[r²SCAN+rVV10//rev-vdW-DF2] CH₃C(C)O(a) → CH₃CO(a) + C(a) on the cobalt (0001) surface (remark: not checked against measurements): reaction energy (each species adsorbed separately) = 0.58 eV
[transition-state theory on r²SCAN+rVV10] OH-terminated amorphous Al₂O₃ (7.2 OH nm⁻²), butylphosphonic acid adsorbed, 1.11 nm² cell, gas at 10 Pa (remark: not checked against measurements; one patch of a glass that a learned potential made; the slab has a lower form): log10 of the equilibrium fractional coverage by the intact molecule, ignoring reactions (250 °C) = 0.0
[CCSD(T)//ωB97X-D3(BJ)] gas-phase dissociative ionization e⁻ + InMe2(vinyl) → InMe2 + C2H3⁺ + 2 e⁻ (remark: not checked against measurements): thermochemical threshold energy at 0 K = 11.73 eV
[r²SCAN+rVV10] alpha-cristobalite SiO₂ (101) surface carrying 4.9 × 10¹⁴ single silanols/cm², band of the twist of CH2 bonded to C and Si (mixed with the rock of CH3 bonded to C; the lower in wavenumber of 2 such; one mode per cell) at the reacting site after the step O-H* + Si(nPr)(OMe)3 → O-Si(nPr)(OMe)2* + MeOH, 1.6 nm² cell (remark: the product may have lower forms): share of the named motion in the band = 35 %
[LAK on r²SCAN geometries] low-density a-InGaZnO₄ model with ρ = 5.53 g·cm⁻³, In atom (bonded to 6 O; 3.54 Å from the defect) at an O vacancy holding one H (charge +1; as H on metal; the missing O was bonded to 3 In and 1 Ga; nearest metals Ga at 1.9 Å, In at 2.2 Å, In at 2.4 Å, In at 2.6 Å and Zn at 3.3 Å) (remark: such values missed their lab check, which had only other elements; a learned potential made the glass; includes a lasting rearrangement of the glass; the sign means little, as η is near 1): quadrupole coupling C_Q of ¹¹⁵In = -198 MHz
[rev-vdW-DF2//r²SCAN+rVV10] bare anatase TiO2(101), reaction HfCl3* → HfCl2* + Cl* (further dissociation; following HfCl4 → HfCl3* + Cl*; the grafted Hf is bonded to three O of the surface), 1.16 nm² cell (remark: not checked against measurements): activation barrier = 0.12 eV, reverse barrier = 0.03 eV
[r²SCAN+rVV10] zinc-blende phase of Al₀.₇₅Sc₀.₂₅N in which magnesium substitutes for 2.08% of the cations and oxygen for 2.08% of the anions, stress-free, one quasi-random Al35Sc12MgN47O cell: volume per cation site = 22.69 Å³
[RPBE] Rh (Fm3̄m, #225), in shear on (001) along [100], other stresses relaxed: true shear stress (at 1.4% shear strain) = 2.45 GPa, true shear stress (at 3.5% shear strain) = 6.04 GPa, true shear stress (at 7% shear strain) = 11.4 GPa, true shear stress (at 10.5% shear strain) = 15.2 GPa, true shear stress (at 12.2% shear strain) = 16.3 GPa, true shear stress (at 14% shear strain) = 16.7 GPa
[DFT-r2SCAN] AlN in the flat-layer P6_3/mmc-type hexagonal structure (planarity imposed), with Mg on 8.33% and Ti on 8.33% of cation sites, clamped to the wurtzite phase's (0001) plane at -3% biaxial strain, one quasi-random Al40Mg4Ti4N48 cell (remark: not checked against measurements): energy relative to the wurtzite film = 568.2 meV per formula unit
[transition-state theory on optB88-vdW//r²SCAN+rVV10] clean Cu(111), H2O adsorbed on a full inhibitor layer of acetylacetone (enol) (bound by Hacac → C5H7O2* + ½ H2; 2.7 per nm²), 1.48 nm² cell (remark: r2SCAN+rVV10 missed its lab check on layers' densities and losses; includes a rearrangement of the surface): Arrhenius activation energy of molecular desorption (250 °C) = 0.63 eV, log10 of the rate constant of molecular desorption in s⁻¹ (150 °C) = 9.5, log10 of the rate constant of molecular desorption in s⁻¹ (250 °C) = 10.9, log10 of the rate constant of molecular desorption in s⁻¹ (350 °C) = 11.9, log10 of the rate constant of molecular desorption in s⁻¹ (450 °C) = 12.6
[DFT-HSE06] 3C-SiC, v(C), 3C polytype, charge +1, spin 1/2, about Cs symmetry, nucleus: Si with 3 C at 1.86 to 1.90 Å, with the most spin (remark: the isotropic part lacks core polarization): isotropic ²⁹Si hyperfine coupling a = -127 MHz, axial ²⁹Si hyperfine coupling b (A∥ = a + 2b) = -18.3 MHz
[B3LYP-D4/C-PCM] third intermediate in the aqueous cleavage of the Si-O bond of Si(NHSiH3)(OSiH3)(OH)-OSiH3 (a cluster model of silicon oxynitride) by water, 3 further explicit waters, in pure water, associative path; at this point: adduct: Si-O distance (bond to the leaving group) = 1.995 Å
[r²SCAN + Boltzmann transport] fcc Ca: electron mean free path at 295 K, as ρλ over the phonon-limited resistivity = 21.1 nm, current-weighted electron mean free path at 295 K = 22.9 nm
[r²SCAN+rVV10] T-phase (P42/nmc) ZrO₂ (101) film with 2 layers of metal ions and vacuum on both sides, indexed on a 3.6 × 3.6 × 5.2 Å cell, bare (remark: not checked against measurements; the k-mesh can miss a band edge): electron affinity (from the bulk band edge, mean of both faces) = 3.02 eV
[DFT-HSE06] c-In₂O₃, Br(O), in its lowest form at each charge (remark: not checked against measurements): lowest principal value of the elastic dipole (positive if it expands the crystal) (charge +3, Fermi level at the valence band top) = 18.2 eV, middle principal value of the elastic dipole (positive if it expands the crystal) (charge +3, Fermi level at the valence band top) = 22.2 eV, highest principal value of the elastic dipole (positive if it expands the crystal) (charge +3, Fermi level at the valence band top) = 26.3 eV
[transition-state theory on CCSD(T)//PBE0-D3(BJ)] gas-phase reaction HfCl4 + HF → HfFCl3 + HCl (remark: not checked against measurements; the reactants first form a complex; the barrier from the reactants' complex may be much higher): log10 of the rate per molecule in s⁻¹ under 100 Pa of the co-reactant (200 °C) = 2.7, log10 of the rate per molecule in s⁻¹ under 100 Pa of the co-reactant (300 °C) = 2.9, log10 of the rate per molecule in s⁻¹ under 100 Pa of the co-reactant (400 °C) = 3.0